DFT results

Calculations on Fe2Ni in Immm (-1% biaxial strain in the (010) plane) with MACE-MPA-0 (machine-learned potential) yield an energy difference ΔE with respect to the unstrained lattice of 0.938 meV/atom and a mean in-plane stress σ∥ (positive = tensile) of -1.409 GPa.
Calculations on B19 PtV (ε_[100] = +2.4%, uniaxial) with MEAM (force field) yield an energy difference ΔE with respect to the unstrained lattice of 9.736 meV/atom and a uniaxial stress (tension positive) of 8.364 GPa.
Calculations on tungsten in Fd3̄m, #227 (+2.25% equibiaxial strain in (001), other strain components zero) with EAM (force field) yield an energy difference ΔE with respect to the unstrained lattice of 65.36 meV/atom and a mean in-plane stress σ∥ (positive = tensile) of 24.15 GPa.
With PET-OMat-S (machine-learned potential), we obtain for CeFeSi (cerium iron silicide) in P4/nmm, #129 (+0.75% biaxial strain parallel to (001)) an energy difference ΔE with respect to the unstrained lattice of 1.122 meV/atom and a mean in-plane stress σ∥ (positive = tensile) of 1.338 GPa.
Calculations on CdHg₃S₄ (cadmium mercury sulfide) in R3m, #160 (ε_[11̄00] = +0.8%, uniaxial) with PET-OMAD-S+D3(BJ) (machine-learned potential) yield an energy difference ΔE with respect to the unstrained lattice of 0.211 meV/atom and a uniaxial stress (tension positive) of 0.330 GPa.
With r²SCAN+D3(BJ), we obtain for C₂₈H₁₄Cl₂N₄ in P1̄, #2 (+2.25% biaxial strain parallel to (001)) an energy difference ΔE with respect to the unstrained lattice of 0.540 meV/atom and a mean in-plane stress σ∥ (positive = tensile) of 0.342 GPa.
Calculations on stannite-type copper zinc germanium selenide (+2.25% equibiaxial strain in (110), other strain components zero) with DFT-r2SCAN yield an energy difference ΔE with respect to the unstrained lattice of 10.30 meV/atom and a mean in-plane stress σ∥ (positive = tensile) of 3.208 GPa.
Calculations on indium antimonide-I (+1.6% biaxial strain parallel to (110)) with DFT-r2SCAN yield an energy difference ΔE with respect to the unstrained lattice of 4.596 meV/atom and a mean in-plane stress σ∥ (positive = tensile) of 1.309 GPa.
Calculations on intermetallic Ta₈Ru in I4/mmm, #139 (+3% biaxial strain parallel to (100)) with PET-OMAD-S (machine-learned potential) yield an energy difference ΔE with respect to the unstrained lattice of 22.15 meV/atom and a mean in-plane stress σ∥ (positive = tensile) of 6.955 GPa.
Calculations on intermetallic AlMn in P4/mmm, #123 (+1.2% biaxial strain parallel to (001)) with PET-OMat-S (machine-learned potential) (remark: not the ground state; doubtful: it relaxed to a cell whose proportions differ from the given one's by over 8%) yield an energy difference ΔE with respect to the unstrained lattice of 3.112 meV/atom and a mean in-plane stress σ∥ (positive = tensile) of 2.769 GPa.
Calculations on C₁₇H₁₅NO₄ in P1, #1 (+1% biaxial strain parallel to (001)) with PET-MAD-S 1.6+D3(BJ) (machine-learned potential) yield an energy difference ΔE with respect to the unstrained lattice of 0.042 meV/atom and a mean in-plane stress σ∥ (positive = tensile) of 0.097 GPa.
With PET-OMat-S (machine-learned potential), we obtain for intermetallic TiRh₄Al₅ in P4/mmm, #123 (-0.75% biaxial strain parallel to (001)) an energy difference ΔE with respect to the unstrained lattice of 1.278 meV/atom and a mean in-plane stress σ∥ (positive = tensile) of -1.947 GPa.
With PET-OMAD-S (machine-learned potential), we obtain for NbMo in Pm-3m (-3% uniaxial strain along [110], other dimensions held) an energy difference ΔE with respect to the unstrained lattice of 13.45 meV/atom and a uniaxial stress (tension positive) of -9.110 GPa.
Calculations on Ni₅Si (nickel silicide) in Cmmm, #65 (+0.8% biaxial strain parallel to (001)) with PET-OMat-S (machine-learned potential) yield an energy difference ΔE with respect to the unstrained lattice of 0.956 meV/atom and a mean in-plane stress σ∥ (positive = tensile) of 1.745 GPa.
With MACE-MPA-0 (machine-learned potential), we obtain for MnCoGe in P63/mmc (-2.25% uniaxial strain along [11-20], other dimensions held) an energy difference ΔE with respect to the unstrained lattice of 6.378 meV/atom and a uniaxial stress (tension positive) of -7.371 GPa.
Calculations on intermetallic Pd₃Cu₃Au₂ in Cmmm, #65 (+2% biaxial strain parallel to (001)) with SevenNet-l3i5 (machine-learned potential) yield an energy difference ΔE with respect to the unstrained lattice of 4.090 meV/atom and a mean in-plane stress σ∥ (positive = tensile) of 2.057 GPa.
With PET-OMat-S (machine-learned potential), we obtain for Cu₂NiCoLa₂Si₄ in P4mm, #99 (+3% equibiaxial strain in (110), other strain components zero) an energy difference ΔE with respect to the unstrained lattice of 21.70 meV/atom and a mean in-plane stress σ∥ (positive = tensile) of 6.547 GPa.
With SevenNet-0 (machine-learned potential), we obtain for CrCo3 in I4/mmm (+1% biaxial strain in the (001) plane, other dimensions held) an energy difference ΔE with respect to the unstrained lattice of 2.299 meV/atom and a mean in-plane stress σ∥ (positive = tensile) of 3.358 GPa.
With MACE-MPA-0 (machine-learned potential), we obtain for SnY₄SbS₂ in P2/m, #10 (-1.6% biaxial strain parallel to (010)) an energy difference ΔE with respect to the unstrained lattice of 4.748 meV/atom and a mean in-plane stress σ∥ (positive = tensile) of -1.905 GPa.
Calculations on Ca2LaInS4 in P2/m (-2.4% biaxial strain in the (001) plane) with SCAN+rVV10 yield an energy difference ΔE with respect to the unstrained lattice of 7.830 meV/atom and a mean in-plane stress σ∥ (positive = tensile) of -1.989 GPa.
With CHGNet 0.3.0 (machine-learned potential), we obtain for Nb₅B₆ (niobium boride) in Cmmm, #65 (+1.5% strain along the [010] axis, no transverse cell relaxation) an energy difference ΔE with respect to the unstrained lattice of 2.631 meV/atom and a uniaxial stress (tension positive) of 4.620 GPa.
Calculations on intermetallic Pd₄CuIn₅ in P3m1, #156 (-2% biaxial strain parallel to (0001)) with PET-MAD-S 1.6 (machine-learned potential) yield an energy difference ΔE with respect to the unstrained lattice of 3.456 meV/atom and a mean in-plane stress σ∥ (positive = tensile) of -1.583 GPa.
Calculations on IrPt4Ag3 in P3m1 (+1% biaxial strain in the (0001) plane) with PET-OMat-S (machine-learned potential) yield an energy difference ΔE with respect to the unstrained lattice of 3.087 meV/atom and a mean in-plane stress σ∥ (positive = tensile) of 2.942 GPa.
With MACE-MPA-0+D3(BJ) (machine-learned potential), we obtain for CuSnO₂ (copper tin oxide) in C2/m, #12 (-4.5% biaxial strain parallel to (010)) an energy difference ΔE with respect to the unstrained lattice of 19.48 meV/atom and a mean in-plane stress σ∥ (positive = tensile) of -4.325 GPa.